{"formula": "NbReS₄", "case": "two-dimensional (2D) nanosheet", "xc": "PBEsol", "E_vac − E_VBM [eV]": 5.82}